Calculated properties

* reaction CH3OH* + O* → CH3O* + OH* on the Ru(10-11) surface: r2SCAN+rVV10//rev-vdW-DF2 (remark: not checked against measurements) ΔE of reaction with adsorbates at infinite separation -0.47 eV
* the reaction MoHO2I* → MoO2I* + H* on Mo(110): r2SCAN+rVV10//rev-vdW-DF2 (remark: this method puts whole depositions too far uphill; a bond is so stretched that an adsorbate may be little more than its pieces) ΔE of reaction with adsorbates at infinite separation -0.24 eV